{"formula": "fluorinated ZnO(10-10) (wurtzite) with F at 11.9 per nm²", "case": "surface Zn atom (bonded to 2 F and O, and to Cl of the adsorbate; 1.3 Å below the adsorbate-free surface's top heavy atom) beside reacted HCl (split into Cl (on Zn) and H (on O)), surface coverage 0.75 nm⁻²", "xc": "r²SCAN on r²SCAN+rVV10 geometries", "remark": "the surface is metastable, as it has a lower form; other products may be lower", "Bader charge of Zn (ground state) [e]": 1.35, "Bader charge of Zn (with the core hole, counting its charge) [e]": 1.93}